Calculated properties

crystal & space group & case & functional & remark & electron affinity (EA) [eV] & expt. \\
\hline
Cu2HfSe2Te & C2/m & (110) surface, 3.8 Å film & DFT-PBEsol & - & 4.51 & - \\
Bi2S2Se & R-3m & sheet, 2 layers & TASK & - & 4.67 & - \\
KCuO2 & Cmcm & (100) surface, 8.9 Å film & HSEsol & - & 2.52 & - \\
Bi2O2S & Pnnm & (001) surface, 9.5 Å film & DFT-HSE06 & - & 3.86 & - \\
hafnium molybdate (HfMo$_2$O$_8$) & - & neutral molybdenum monovacancy in a sheet, 33-atom cell & DFT-PBEsol & doubtful & 6.90 & - \\
orthorhombic ordered Mg$_{0.4}$Zn$_{0.6}$S & Imm2 & (100) facet, 7.7 Å film & DFT-HSE06 & - & 3.01 & - \\
rhombohedral Ca$_4$N$_2$BrI & R$\bar{3}$m & (11$\bar{2}$0) facet, 5.6 Å film & r2SCAN+rVV10+SOC & - & 2.28 & - \\
Zr$_2$TiPdTe$_8$ & - & freestanding sheet & OFR2 & - & 4.68 & - \\
rhombohedral Cu$_2$SnCl$_6$ & R3 & freestanding sheet, 1 layer & rVV10 & - & 5.72 & - \\
orthorhombic Mg$_2$MnGaN$_4$ & Pmn2$_1$ & (110) facet, 8.5 Å film & DFT-r2SCAN & - & 3.11 & - \\
tetragonal CdHg$_4$Se$_2$Te$_3$ & I$\bar{4}$m2 & (100) facet, 9.0 Å film & AM05 & - & 4.12 & - \\
Zn2PAt & I-42d & (110) surface, 6.3 Å film & mBEEF & - & 3.87 & - \\
rhombohedral yttrium triiodide (YI$_3$) & R$\bar{3}$ & freestanding sheet, 2 layers & rev-vdW-DF2 & - & 3.79 & - \\
monoclinic HfSSe & Cm & freestanding sheet, 1 layer & DFT (LDA) & - & 5.32 & - \\
rhombohedral Ga$_4$AlPSb$_4$ & R3m & (11$\bar{2}$0) facet, 4.2 Å film & DFT (LDA) & - & 3.97 & - \\
VGaO3 & Cmcm & (010) surface, 12.1 Å film & DFT-HSE06 & not the ground state & 2.43 & - \\
tetragonal CaBiO$_2$I & I4mm & (100) facet, 6.0 Å film & HISS+SOC & - & 3.40 & - \\
WO2Cl2 & - & S substituting for Cl in a sheet, 12.5% S & DFT-HSE06 & doubtful & 6.48 & - \\
tetragonal K$_2$HgGeSe$_4$ & I$\bar{4}$2m & (100) facet, 15.9 Å film & BLYP & - & 3.27 & - \\
orthorhombic thallous triiodide (TlI$_3$) & Pnma & (001) facet, 14.4 Å film & DFT-HSE06 & - & 4.12 & - \\
MgCd2Sn2Se5 & R3m & (11-20) surface, 8.1 Å film & DFT-PBEsol & - & 4.22 & - \\
RaI4 & P-1 & (100) surface, 17.4 Å film & DFT-r2SCAN & - & 4.02 & - \\
V2O5 & P21/c & sheet, 1 layer & rVV10 & - & 6.56 & V2O5 (Pmmn): electron affinity = 6.46 eV \\
orthorhombic strontium tin oxide (SrSnO$_3$) & Cmcm & (110) facet, 12.2 Å film & DFT-HSE06 & - & 2.23 & - \\
rhombohedral MgHg$_3$ZnTe$_5$ & R3m & (11$\bar{2}$0) facet, 6.8 Å film & DFT-PBEsol & - & 3.92 & - \\
Ca2RhF8 & C2/m & (001) surface, 8.5 Å film & DFT-PBEsol & - & 6.06 & - \\
orthorhombic indium(II) bromide (InBr$_2$) & Pnna & (001) facet, 5.2 Å film & HISS & - & 3.10 & - \\
rhombohedral thallium arsenic selenide (Tl$_3$AsSe$_3$) & R3m & (11$\bar{2}$0) facet, 9.8 Å film & HSE06@PBE & - & 3.26 & - \\
tetragonal Sr$_2$Ca$_2$Bi$_2$S & I4/mmm & (100) facet, 10.3 Å film & DFT-r2SCAN & - & 2.29 & - \\
hexagonal CsMo$_3$S$_3$ & P6$_3$/m & (0001) facet, 8.8 Å film & DFT-r2SCAN & - & 3.98 & - \\
MgCdZn4O6 & C2/m & (100) surface, 19.5 Å film & DFT-r2SCAN & - & 4.22 & - \\
monoclinic BeTlCl$_3$ & C2/m & (001) facet, 10.5 Å film & TASK & - & 1.17 & - \\